Simulation summary

Adsorbed atomic B on the (0001) surface of Ru in P63/mmc (unreconstructed, with the A step (close-packed, with a square microfacet), on the vicinal (01-19) surface with terraces 10.5 Å wide on average, between A and B steps in turn, one B per 8.1 Å of step, with B in the terrace's middle, in an fcc hollow, bonded to 3 Ru of the terrace) was studied in DFT (PBEsol) (remark: not checked against measurements; on a coarse k-mesh; may be a saddle), where its energy above its best site in the terrace's middle equals 0.51 eV.